DFT results

crystal	space group	theory	cell volume per atom [Å^3/atom]
In2AlO4	No. 2	DFT-r2SCAN	12.6
NiBe2	No. 164	DFT-PBEsol	8.4
LaW2N3	No. 139	DFT-r2SCAN	14.0
ScGaSiO5	No. 2	DFT-r2SCAN	10.8
Li7CrN4	No. 215	DFT-r2SCAN	9.0
Cs4Au4InBi	No. 82	HSEsol	39.2
CuCrTiO4	No. 10	r2SCAN+U	12.5
HgSnBi2	R-3m	r2SCAN+rVV10	29.7